First-principles data

| Formula | Symmetry | Case | Theory | Remark | Result |
|---|---|---|---|---|---|
| Ca2RhIr3Sn4 | C222 | - | BEEF-vdW | - | DOS within ~0.4 eV of E_F 0.506 states/eV per atom |
| Mn3FeP2 | Pm | Cu substituting for Fe, 1 in 4 | EV93 | doubtful | DOS within ~0.4 eV of E_F 0.742 states/eV per atom; spin polarization near E_F 0.10 %; M_tot per cell 1.492 μB; largest on-site spin moment 3.274 μB |
| Ni2PTe2 | P63/mmc | platinum on the nickel site, site fraction 1/12 | r2SCAN+D3(BJ) | - | DOS within ~0.4 eV of E_F 0.515 states/eV per atom |
| Au2In2SnBi | R3m | neutral Sn-on-Bi antisite, 24-atom cell | HISS | - | DOS within ~0.4 eV of E_F 0.311 states/eV per atom |
| WC-type NbN | P-6m2 | Cd substituting for Nb, 1 in 18 | r2SCAN+SOC | - | DOS within ~0.4 eV of E_F 0.205 states/eV per atom |
| Pt3NiSe8 | R-3m | Cl substituting for Se (next to 3 Pt), 1 in 32 | r2SCAN+D3(BJ) | - | DOS within ~0.4 eV of E_F 0.249 states/eV per atom |
| Ba2SrFeO6 | I4/m | - | r2SCAN | doubtful | DOS within ~0.4 eV of E_F 0.396 states/eV per atom; spin polarization near E_F -88.43 %; largest on-site spin moment 2.495 μB |
| MgSc7Rh2Ag6 | I4mm | - | OFR2 | - | DOS within ~0.4 eV of E_F 0.762 states/eV per atom |